DFT results

compound	case	method	remark	Gibbs energy of activation Δ‡G at 25 °C referenced to the separated reactants (Si–O bond making, Si–Br bond breaking, hydrogen transfer) [kJ mol⁻¹]
aqueous-phase Si–Br bond breaking induced by the OH⁻ ion in Si(SiH3)3–Br (model cluster for halogen-etched silicon)	1 further explicit water, etchant at 1 mol/L, direct path with no adduct	LC-ωPBE-D3(BJ)/SMD//B3LYP-D4	this method missed its lab check; no saddle was found, so a constrained structure stands in for it; in ωB97M-V/SMD it lies below a neighboring minimum, so is no barrier from that side; with so few waters the separated reactants lie too high, so the etchant seems too reactive	30.5